Compound; Symmetry; System; Method; Result; measured
CoH₆K₂Mg; P3̄m1; at 2.5 GPa; HSE06 hybrid DFT; volume per atom 13 Å³ per atom; -
PdTa₅; P4/mmm; -; DFT (PBEsol); volume per atom 17 Å³ per atom; -
ordered AcSc₂O₄I₀.₅Br₀.₅; I4/mmm; -; MACE-MPA-0+D3(BJ) (machine-learned potential); "C11 195.6 GPa; C12 43.26 GPa; C13 16.25 GPa; C33 57.57 GPa; C44 -23.76 GPa"; -
NbNi7; P-6m2; -; r2SCAN meta-GGA; "density of electronic states g(E) within roughly 0.2 eV on either side of the Fermi level 1.355 states/eV per atom; Hill shear modulus 81.98 GPa; Young's modulus (Voigt–Reuss–Hill average) 219.4 GPa; C11 346.6 GPa; C12 180.2 GPa; C13 146.2 GPa"; -
AgSbSe2; P4mm; -; rev-vdW-DF2; ΔEf -0.2 eV per atom; AgSbSe2 (Fm-3m): formation enthalpy -91 kJ/mol (298 K, EMF)
CaCl₄Sn; C2/m; -; rev-vdW-DF2; ΔEf -1.9 eV per atom; -
NbO₈SiSrV; P3; -; mBEEF; ΔEf -2.9 eV per atom; -
As₂CoLuNi; P4/nmm; -; DFT (PBEsol); ΔEf -0.8 eV per atom; -